compound & system & functional & remark & quadrupole coupling C_Q of ¹⁷O [MHz] \\
\hline
amorphous InGaZnO$_4$ with a low mass density of 5.24 g cm⁻³ & O atom (bonded to 1 In and 2 Ga; 3.61 Å from the defect) at an O vacancy holding one H (charge +1; as H on metal; the missing O was bonded to 2 In and 1 Zn; nearest metals In at 2.0 Å, In at 2.1 Å, Zn at 2.2 Å, Zn at 3.1 Å and Ga at 3.2 Å) & HSE06 on r²SCAN geometries & such values missed their lab check; a learned potential made the glass & 3.85 \\